Within DFT-HSE06, In2Sc4YN7 [No. 12] is found to have a calculated largest spacing between adjacent energy levels near the Fermi level of 1.938 eV and a calculated energy separation between the highest filled and lowest empty states of 1.938 eV.
Within DFT-HSE06, a H_{O} center in scheelite-type strontium molybdate(VI) [No. 88] (6.25% H) is found to have a calculated largest spacing between adjacent energy levels near the Fermi level of 2.920 eV, a calculated energy separation between the highest filled and lowest empty states of 2.258 eV and a net spin magnetisation per cell of 1 μB.
A V_{O}^0 center in PdK5O2I [No. 123] (36-atom cell) was studied in DFT-r2SCAN, where its calculated largest spacing between adjacent energy levels near the Fermi level equals 0.415 eV and its calculated energy separation between the highest filled and lowest empty states equals 0.197 eV.
Ge substituting for Ga in InGaAs2 [I-42d] (10% Ge) was studied in DFT-HSE06, where its calculated largest spacing between adjacent energy levels near the Fermi level equals 0.601 eV and its calculated energy separation between the highest filled and lowest empty states equals 0.000 eV. Experiment gives Ga0.5In0.5As (alloy, F-43m) a band gap of 0.72 eV (polycrystal, 300 K, direct, n = 5e16 to 2.5e18 cm-3, photoconductivity).
An I_{S} center (site 3 of 3) in PtHf2S6 [No. 164] (1 in 24) was studied in DFT-PBEsol, where its calculated largest spacing between adjacent energy levels near the Fermi level equals 0.537 eV and its calculated energy separation between the highest filled and lowest empty states equals 0.000 eV.
Within DFT (LDA), monoclinic WO3 [P21/c] is found to have a calculated largest spacing between adjacent energy levels near the Fermi level of 1.667 eV and a calculated energy separation between the highest filled and lowest empty states of 1.667 eV. As measured, it has a band gap of 2.8 eV (n-type).
Within OFR2, a Rh_{Al} center in delafossite copper aluminum dioxide [No. 166] (1 in 7) is found to have a calculated largest spacing between adjacent energy levels near the Fermi level of 1.885 eV and a calculated energy separation between the highest filled and lowest empty states of 1.885 eV.
Within r2SCAN+rVV10, delta-strontium metasilicate is found to have a calculated largest spacing between adjacent energy levels near the Fermi level of 5.119 eV and a calculated energy separation between the highest filled and lowest empty states of 5.119 eV.
A V_{O}^0 center (6-fold site) in TiMgLi2O4 [No. 119] (40-atom cell) was studied in B3LYP (remark: doubtful: the moment doesn't fit the electron count, so bands are partly filled on this k-mesh), where its calculated largest spacing between adjacent energy levels near the Fermi level equals 2.667 eV, its calculated energy separation between the highest filled and lowest empty states equals 0.000 eV, its net spin magnetisation per cell equals 1.5 μB and its maximum local spin moment equals 0.190 μB.
Within optB88-vdW, a Mg_{Cu} center in TaCuSrS4 [No. 11] (1 in 4) is found to have a calculated largest spacing between adjacent energy levels near the Fermi level of 1.703 eV and a calculated energy separation between the highest filled and lowest empty states of 0.246 eV.
Within DFT-HSE06, a V_{Na}^0 center in elpasolite FeNaK2F6 (40-atom cell) (remark: doubtful: the run may have ended in a false, metastable or unconverged electronic or spin state) is found to have a calculated largest spacing between adjacent energy levels near the Fermi level of 3.038 eV, a calculated energy separation between the highest filled and lowest empty states of 3.038 eV, a net spin magnetisation per cell of 5 μB and a maximum local spin moment of 1.197 μB.
Within vdW-DF, Ni2Y2O7 [No. 227] is found to have a calculated largest spacing between adjacent energy levels near the Fermi level of 0.431 eV and a calculated energy separation between the highest filled and lowest empty states of 0.431 eV.